DFT results

compound & symmetry & case & experimental value & theory & result \\
\hline
α-copper indium selenide(110) surface & - & 4.1-Å-thick slab & bulk CuInSe2 (chalcopyrite, I-42d): band gap 1.02 eV (300 K) & HSEsol & calculated band gap 2.1 eV \\
LiZn5 & P-62m & - & - & GGA-PBE & bulk modulus 62 GPa \\
Zr2Ta3 & R-3m & neutral Zr vacancy, supercell size: 35 atoms & - & GGA-PBE & N(E) within ~0.4 eV of E_F 1.229 states/eV per atom \\
Ti2SiGe & - & (010)-cut slab, roughly 7 angstroms thick, using the ordered phase's crystallographic axes, outermost germanium atoms replaced by lead & - & GGA-PBEsol & avg. NN distance r_NN 2.619 angstrom; thickness between the outermost atoms 6.448 angstrom; distance from a substituted site to the nearest host atom in the film 2.983 angstrom \\